DFT results

orthorhombic CoFeO$_{12}$Ta$_{4}$ (Cmmm, no. 65) by r2SCAN+U => elastic stiffness C11 419 GPa, elastic stiffness C12 29.8 GPa, elastic stiffness C13 149 GPa, elastic stiffness C22 408 GPa, elastic stiffness C23 157 GPa, elastic stiffness C33 372 GPa
Ba2AgHfS5 (Cmc21) by r2SCAN+rVV10 => Ag 4d PDOS at E$_{F}$ (states/eV/Ag atom) 0.43, Ba 5d PDOS at E$_{F}$ (states/eV/Ba atom) 0.050, Hf 5d PDOS at E$_{F}$ (states/eV/Hf atom) 0.048, S 3p PDOS at E$_{F}$ (states/eV/S atom) 0.39